DFT results

Hf8C2O (C2/m) was studied in r2SCAN, where its electrons per atom (filled shells, Hf 5d) equals 2.9, its band centre from the Fermi level (filled shells, Hf 5d) equals -1.84 eV, its electrons per atom (filled shells, C 2p) equals 3.4, its band centre from the Fermi level (filled shells, C 2p) equals -3.24 eV, its electrons per atom (filled shells, O 2p) equals 4.8 and its band centre from the Fermi level (filled shells, O 2p) equals -7.36 eV.
Within r2SCAN, SmTaO4 (C2/c) is found to have an electrons per atom (filled shells, Sm 5d) of 1.1, a band centre from the valence band top (filled shells, Sm 5d) of -2.80 eV, an electrons per atom (filled shells, Ta 5d) of 2.4, a band centre from the valence band top (filled shells, Ta 5d) of -3.35 eV, an electrons per atom (filled shells, O 2p) of 4.9 and a band centre from the valence band top (filled shells, O 2p) of -2.07 eV.
Within r2SCAN+rVV10, Rb2LaPaTe4 (P2/m) is found to have an electrons per atom (filled shells, Rb 4p) of 6.0, a band centre from the Fermi level (filled shells, Rb 4p) of -12.65 eV, an electrons per atom (filled shells, La 5d) of 1.9, an electrons per atom (filled shells, La 4f) of 0.2, a band centre from the Fermi level (filled shells, La 4f) of -2.60 eV and an electrons per atom (filled shells, Pa 6d) of 2.4.
K3PtIn3O8 (R-3m) was studied in r2SCAN, where its electrons per atom (filled shells, K 3p) equals 5.9, its band centre from the valence band top (filled shells, K 3p) equals -12.66 eV, its electrons per atom (filled shells, Pt 5d) equals 7.7, its band centre from the valence band top (filled shells, Pt 5d) equals -3.11 eV, its electrons per atom (filled shells, In 5s) equals 0.6 and its band centre from the valence band top (filled shells, In 5s) equals -4.77 eV.
Within r2SCAN, HfMn6Ga6 (Imm2) is found to have an electrons per atom (filled shells, Ga 4p) of 2.4 and a band centre from the Fermi level (filled shells, Ga 4p) of -3.45 eV.
Ba8RhAs3I4 (R-3m) was studied in r2SCAN+rVV10, where its electrons per atom (filled shells, As 4p) equals 5.0, its band centre from the valence band top (filled shells, As 4p) equals -0.33 eV, its electrons per atom (filled shells, I 5p) equals 5.7 and its band centre from the valence band top (filled shells, I 5p) equals -3.43 eV.
Tl3Al2(PO4)3 (Pnma) was studied in r2SCAN, where its electrons per atom (filled shells, P 3p) equals 1.1, its band centre from the valence band top (filled shells, P 3p) equals -5.35 eV, its electrons per atom (filled shells, O 2p) equals 5.1 and its band centre from the valence band top (filled shells, O 2p) equals -2.98 eV.
Ba2CoPdN (P4/mmm) was studied in r2SCAN, where its electrons per atom (filled shells, N 2p) equals 4.5 and its band centre from the Fermi level (filled shells, N 2p) equals -3.50 eV.
Within r2SCAN+rVV10, CaGa2Bi2 (R-3m) is found to have an electrons per atom (filled shells, Ga 4s) of 1.2, a band centre from the Fermi level (filled shells, Ga 4s) of -6.87 eV, an electrons per atom (filled shells, Ga 4p) of 1.9, an electrons per atom (filled shells, Bi 6s) of 1.6, a band centre from the Fermi level (filled shells, Bi 6s) of -11.52 eV and an electrons per atom (filled shells, Bi 6p) of 3.8.
Within r2SCAN+rVV10, Mg2Al2Po5 (P-3m1) is found to have an electrons per atom (filled shells, Al 3p) of 1.8, a band centre from the valence band top (filled shells, Al 3p) of -4.78 eV, an electrons per atom (filled shells, Po 6p) of 4.7 and a band centre from the valence band top (filled shells, Po 6p) of -2.49 eV.
Within r2SCAN+U, NaCr2Cl6 (C2/m) is found to have an electrons per atom (filled shells, Cr 3d) of 4.5, a band centre from the valence band top (filled shells, Cr 3d) of -3.46 eV, an electrons per atom (filled shells, Cl 3p) of 5.5 and a band centre from the valence band top (filled shells, Cl 3p) of -4.27 eV.
TaNi4Au (F-43m) was studied in r2SCAN, where its electrons per atom (filled shells, Ta 5d) equals 4.1, its band centre from the Fermi level (filled shells, Ta 5d) equals -3.32 eV, its electrons per atom (filled shells, Ni 3d) equals 8.9, its band centre from the Fermi level (filled shells, Ni 3d) equals -2.20 eV, its electrons per atom (filled shells, Au 5d) equals 9.6 and its band centre from the Fermi level (filled shells, Au 5d) equals -5.62 eV.
Within r2SCAN+rVV10, Y8CAs3Te4 (R-3m) is found to have an electrons per atom (filled shells, Y 4d) of 2.0, an electrons per atom (filled shells, C 2p) of 3.4, a band centre from the Fermi level (filled shells, C 2p) of -2.28 eV, an electrons per atom (filled shells, As 4s) of 1.5, a band centre from the Fermi level (filled shells, As 4s) of -11.30 eV and an electrons per atom (filled shells, As 4p) of 3.9.
Within r2SCAN, NaBaPaO4 (Imma) is found to have an electrons per atom (filled shells, Ba 5p) of 5.9, a band centre from the valence band top (filled shells, Ba 5p) of -10.60 eV, an electrons per atom (filled shells, Pa 6d) of 1.7, a band centre from the valence band top (filled shells, Pa 6d) of -2.53 eV, an electrons per atom (filled shells, Pa 5f) of 1.5 and a band centre from the valence band top (filled shells, Pa 5f) of -1.21 eV.
Within r2SCAN, Rh2Pt3 (I4/mmm) is found to have an electrons per atom (filled shells, Rh 4d) of 8.1, a band centre from the Fermi level (filled shells, Rh 4d) of -2.91 eV, an electrons per atom (filled shells, Pt 5d) of 8.9 and a band centre from the Fermi level (filled shells, Pt 5d) of -3.69 eV.
Ni9Sn2Sb (P4/mmm) was studied in r2SCAN, where its electrons per atom (filled shells, Ni 3d) equals 8.9, its band centre from the Fermi level (filled shells, Ni 3d) equals -1.95 eV, its electrons per atom (filled shells, Sn 5s) equals 1.5, its band centre from the Fermi level (filled shells, Sn 5s) equals -8.72 eV, its electrons per atom (filled shells, Sn 5p) equals 2.9 and its band centre from the Fermi level (filled shells, Sn 5p) equals -4.70 eV.
Within r2SCAN, LaRhIn4 (Cmcm) is found to have an electrons per atom (filled shells, In 5s) of 1.1, a band centre from the Fermi level (filled shells, In 5s) of -5.59 eV, an electrons per atom (filled shells, In 5p) of 1.9 and a band centre from the Fermi level (filled shells, In 5p) of -2.91 eV.
Within r2SCAN, PdPtAgAl (P4mm) is found to have an electrons per atom (filled shells, Al 3p) of 2.2 and a band centre from the Fermi level (filled shells, Al 3p) of -4.78 eV.
La4SbP2 (Cmcm) was studied in r2SCAN+rVV10, where its electrons per atom (filled shells, La 5d) equals 2.1, its electrons per atom (filled shells, La 4f) equals 0.1, its band centre from the Fermi level (filled shells, La 4f) equals -2.03 eV, its electrons per atom (filled shells, Sb 5s) equals 1.5, its band centre from the Fermi level (filled shells, Sb 5s) equals -9.15 eV and its electrons per atom (filled shells, Sb 5p) equals 3.8.
SrYbCd2Bi4 (I4mm) was studied in r2SCAN+rVV10, where its electrons per atom (filled shells, Yb 5d) equals 1.9, its electrons per atom (filled shells, Yb 4f) equals 13.8, its band centre from the Fermi level (filled shells, Yb 4f) equals -0.26 eV, its electrons per atom (filled shells, Cd 4d) equals 10, its band centre from the Fermi level (filled shells, Cd 4d) equals -9.52 eV and its electrons per atom (filled shells, Bi 6s) equals 1.8.
Within r2SCAN+rVV10, KYSe2 (R-3m) is found to have an electrons per atom (filled shells, K 3p) of 6.0, a band centre from the valence band top (filled shells, K 3p) of -13.13 eV, an electrons per atom (filled shells, Y 4d) of 1.7, an electrons per atom (filled shells, Se 4p) of 4.9 and a band centre from the valence band top (filled shells, Se 4p) of -1.55 eV.
Cu4Zn3Al (I4/mmm) was studied in r2SCAN, where its electrons per atom (filled shells, Cu 3d) equals 9.8, its band centre from the Fermi level (filled shells, Cu 3d) equals -3.67 eV, its electrons per atom (filled shells, Zn 3d) equals 10, its band centre from the Fermi level (filled shells, Zn 3d) equals -7.85 eV, its electrons per atom (filled shells, Al 3p) equals 3.2 and its band centre from the Fermi level (filled shells, Al 3p) equals -4.12 eV.
Within r2SCAN+rVV10, TlBa2InI6 (R3) is found to have an electrons per atom (filled shells, Tl 6s) of 2.0, a band centre from the valence band top (filled shells, Tl 6s) of -4.34 eV, an electrons per atom (filled shells, Tl 6p) of 1.0, an electrons per atom (filled shells, Ba 5p) of 6.0, a band centre from the valence band top (filled shells, Ba 5p) of -13.11 eV and an electrons per atom (filled shells, In 5s) of 2.0.
Ba8Rh2O (C2/m) was studied in r2SCAN+rVV10, where its electrons per atom (filled shells, Ba 5p) equals 6.0, its band centre from the Fermi level (filled shells, Ba 5p) equals -14.15 eV, its electrons per atom (filled shells, Rh 4d) equals 9.1, its band centre from the Fermi level (filled shells, Rh 4d) equals -1.98 eV, its electrons per atom (filled shells, O 2p) equals 5.3 and its band centre from the Fermi level (filled shells, O 2p) equals -3.72 eV.